DFT (PBEsol) gives tantalum arsenide in I4₁md (at 8 GPa) a G_Hill of 108.7 GPa, an aggregate Young's modulus Y (VRH) of 280.9 GPa, an elastic modulus C11 of 351.7 GPa, an elastic modulus C12 of 203.4 GPa, an elastic modulus C13 of 161.5 GPa and an elastic modulus C33 of 293.4 GPa. DFT-LDA predicts that As2 Mg2 Zn1 in P3m1 (-2.25% biaxial strain in the (0001) plane, other dimensions held) has a strain-induced change in total energy of 11.20 meV per atom and an average of the two in-plane principal stresses (tension taken as positive) of -4.332 GPa. r2SCAN meta-GGA gives Cd2 Mg1 Se1 Te2 in C2 a directionally averaged hole effective mass (harmonic mean) of 0.439 m_0. r2SCAN meta-GGA gives Ca1 Ni3 in R-3m a volume per atom of 16.5 A^3/atom. r2SCAN meta-GGA predicts that Mg3Sn2Te5 in C2/m has a directionally averaged hole effective mass (harmonic mean) of 0.165 m_0. HSE06 hybrid DFT predicts that Cs4 F1 H3 in I4/mmm has a calculated VBM–CBM gap of 3.40 eV. DFT (PBEsol) gives Mg1 Zn5 in R32 a ρph(300 K) in the ab plane of 11.94 μΩ-cm, a phonon-limited electrical resistivity ρc at 300 K of 6.818 μΩ-cm, an electron-phonon coupling strength λ of 0.449 and an average distance an electron travels between collisions at 300 K of 11.73 nm. In the lab, Mg1 Zn5 (phase not stated) shows a resistivity of 23.697 μΩ cm (polycrystal, 313 K, electrical conductivity, deformed sample). DFT (PBEsol) predicts that Br1 La1 O2 Pb1 in I4mm has a static εr of 18.0. r2SCAN meta-GGA predicts that wurtzite BP in P63mc has a lowest zone-center optical phonon frequency (negative if imaginary) of 223.9 cm^-1. LDA (VWN) gives Hg1 Ta8 in I4/mmm an electronic density of states near the Fermi level (within about 0.2 eV) of 0.851 states/eV per atom. DFT (PBEsol) gives Ge2 Ni1 Ru1 Sr1 in I-4m2 a volume per atom of 18.0 A^3/atom. DFT (PBEsol) predicts that Ga3 Ge1 Rh4 in P4/mmm has an elastic modulus C33 of 245.7 GPa, an elastic modulus C44 of 66.13 GPa, a Poisson's ratio (Voigt–Reuss–Hill average) of 0.369, a vL (polycrystal) of 5.201 km s⁻¹, a speed of sound (shear waves, polycrystal) of 2.368 km s⁻¹ and a Debye temperature ΘD from the average sound velocity of 333.1 K.